Task: estimate the r2SCAN+rVV10 result for a tetragonal Si2H2S3(103) slab in #114.
Answer: specific surface energy 0.16 J m⁻²

Task: estimate the r2SCAN+rVV10 result for a tetragonal Er5Tl3(114) slab in #140.
Answer: specific surface energy 1.32 J m⁻²

Q: What does r2SCAN give for a tetragonal Al32Sb16AsP15(102) slab in #82?
A: The specific surface energy is 0.79 J m⁻².

Q: What does r2SCAN give for an orthorhombic CeRhGa(101) slab in #62?
A: The specific surface energy is 0.96 J m⁻².

Q: What does r2SCAN+rVV10 give for a rock salt lead polonide(110) slab?
A: The specific surface energy is 0.41 J m⁻².

Q: What does r2SCAN give for a tetragonal ScZr2Si2(310) slab in #127?
A: The specific surface energy is 1.85 J m⁻².

Task: estimate the r2SCAN result for a tetragonal Ca3YPt4(102) slab in #139.
Answer: specific surface energy 1.02 J m⁻²

Q: What does r2SCAN give for the (01-11) surface of Sr17ScCu18P18 in P-3m1?
A: The specific surface energy is 0.98 J m⁻².